Calculations on Co3 Fe1 Zn4 [P4/mmm] with r2SCAN yield a lattice parameter along the a axis of 2.615 Å, a c-axis lattice parameter of 14.34 Å, a ρ of 8.366 g/cc, a mean NN distance of 2.567 Å, a minimum distance from Zn to its nearest neighbors of 2.556 Å and a distance from Zn to its farthest first-shell neighbor of 2.619 Å. Calculations on In3AsSb2 [P-3m1] (+1.6% uniaxial strain along [0001]) with PBEsol yield a density of states N(E) averaged over approximately E_F ± 0.4 eV of 0.523 states/eV per atom.